Calculated properties

At the MS-B86bl level, TiFeCoSi (No. 216) shows a density of states within about 0.2 eV of the Fermi energy of 0.431 states/eV per atom, a mean magnitude of the group velocity on the Fermi surface of 2.623 10⁵ m/s, a near-E_F spin polarization of 100 % and a maximum local spin moment of 0.693 μB.
At the PBEsol level, Co₃In₂Ge (No. 65) shows a density of states within about 0.2 eV of the Fermi energy of 0.701 states/eV per atom, a G_VRH of 56.65 GPa, a Young's modulus (Voigt–Reuss–Hill average) of 151.3 GPa, an isotropic Poisson ratio (VRH) of 0.336, a polycrystalline P-wave velocity of 4.865 km/s and a speed of sound (shear waves, polycrystal) of 2.420 km/s.